1. hcp yttrium (10-11) (P6_3/mmc), 10.9 Å thick: WC density of electronic states g(E) within roughly 0.2 eV on either side of the Fermi level 2.127 states/eV per atom
2. Co1 Rh1 (10-11) (R-3m), 6.7 Å thick: DFT-PBEsol density of electronic states g(E) within roughly 0.2 eV on either side of the Fermi level 1.498 states/eV per atom, degree of spin polarisation around EF -18.30 %, largest single-site spin moment (m_max) 1.799 μ_B
3. CuO (copper(II) oxide) (P4_2/mmc): DFT-r2SCAN density of electronic states g(E) within roughly 0.2 eV on either side of the Fermi level 0.552 states/eV per atom, mean magnitude of the group velocity on the Fermi surface 2.971 10⁵ m/s
4. MgPb (Pmma), (001) surface, 10.7 Å film: DFT-PBE density of electronic states g(E) within roughly 0.2 eV on either side of the Fermi level 0.397 states/eV per atom
5. ZrTiN2 (C2/m), (010) surface, 4.7 Å film: DFT-PBEsol density of electronic states g(E) within roughly 0.2 eV on either side of the Fermi level 0.515 states/eV per atom
6. Nb1 S4 V1 (010) (Cmmm), 12.4 Å thick: DFT-PBEsol density of electronic states g(E) within roughly 0.2 eV on either side of the Fermi level 0.679 states/eV per atom
7. SrHfZn2 (P4/mmm), (110) surface, 9.8 Å film: DFT-PBE density of electronic states g(E) within roughly 0.2 eV on either side of the Fermi level 0.754 states/eV per atom
8. As2 Cr1 V1 (Pmc2_1): WC density of electronic states g(E) within roughly 0.2 eV on either side of the Fermi level 0.811 states/eV per atom